Calculated properties

Na2CdSnTe4 (No. 82) by AM05+U => m_e* 0.23 m_0
ordered LiGaS1.5Se0.5 (No. 5) by r²SCAN+rVV10 => m_e* 0.34 m_0
Bi3SbS4Br4 (No. 1) by LDA => m_e* 0.27 m_0
K2SF6 (Fm-3m) by r2SCAN => m_e* 1.38 m_0
InAl2P2Sb (No. 8) by AM05 (remark: doubtful) => m_e* 0.36 m_0
CaInAlSe4 (I-4) by r2SCAN => m_e* 0.33 m_0
ZrHf2SSe5 (P3m1) by r²SCAN+rVV10 => m_e* 0.61 m_0
Hf2N2S (No. 194) by PBEsol => m_e* 0.44 m_0
YClI2 (C2/m) by LDA => m_e* 0.95 m_0
RbIrSe2 (No. 166) by HSE06 => m_e* 0.30 m_0
CuAgSe4O10 (P-1) by HSE06+D3(BJ) (remark: doubtful) => m_e* 1.96 m_0
Mg4TeS2Se (Pmm2) by PBEsol => m_e* 0.24 m_0
Pb3MgS2Se2 (No. 166) by r2SCAN => m_e* 0.27 m_0
NaRbSeO4 (No. 82) by TASK => m_e* 0.97 m_0
LiHg2GaTe4 (I-42m) by mBJ => m_e* 0.13 m_0
ordered Rb0.5K0.5Se0.5S0.5 (No. 156) by r2SCAN => m_e* 0.41 m_0
ordered In0.8Al0.2P0.8Sb0.2 (No. 44) by LDA (remark: doubtful: the gap is so narrow that the bands may be inverted) => m_e* 0.05 m_0
BaSrSn (F-43m) by HSE12 => m_e* 0.80 m_0
MgPdO3 (No. 148) by mTASK => m_e* 2.10 m_0
AcAgOSe (No. 129) by r²SCAN+D3(BJ) => m_e* 0.23 m_0
Ba2AuN (No. 166) by LDA (remark: doubtful) => m_e* 0.21 m_0
CaMgS2 (No. 123) by LDA => m_e* 0.33 m_0
VInBiF6 (No. 143) by r2SCAN => m_e* 0.73 m_0
zinc hexafluorostannate (No. 225) by MS1 => m_e* 0.44 m_0
half-Heusler TiRhSb (No. 216) by PBEsol => m_e* 0.62 m_0
CaMg3O2S2 (No. 5) by r²SCAN-L => m_e* 0.31 m_0
TlBr2I (No. 12) by r²SCAN+rVV10 => m_e* 0.47 m_0
Mg3CdZn2O6 (P3m1) by r2SCAN => m_e* 0.37 m_0
BaPdO3 (No. 182) by LDA (remark: doubtful) => m_e* 1.87 m_0
MgBeSi2As4 (No. 82) by PBEsol => m_e* 0.44 m_0
Ga4InSb5 (Imm2) by HSE06 => m_e* 0.03 m_0
Ag2AuGaF6 (No. 12) by r2SCAN (remark: doubtful: two programs disagree under PBEsol) => m_e* 0.94 m_0